First-principles data

PBE0-D3(BJ) gives the gas-phase reaction TaI2 → TaI + I (remark: a ground state's spin is unsure) a R(Ta-I_LG) in the reactant, LG = leaving group of 2.628 angstrom, a total Wiberg-Mayer bond order to the dissociating ligand of 1.07, an inverse compliance constant of the breaking bond of 180 N/m, a Bader fragment charge of the leaving ligand before dissociation of -0.53 e and a ΔE_elec for dissociation into unrelaxed fragments of 433 kJ/mol.
PBE0-D3(BJ) predicts that the gas-phase reaction TaI → Ta + I (remark: spin-orbit coupling is treated only roughly; a ground state's spin is unsure) has a R(Ta-I_LG) in the reactant, LG = leaving group of 2.608 angstrom, a total Wiberg-Mayer bond order to the dissociating ligand of 1.25, an inverse compliance constant of the breaking bond of 180 N/m, a Bader fragment charge of the leaving ligand before dissociation of -0.49 e and a ΔE_elec for dissociation into unrelaxed fragments of 306 kJ/mol.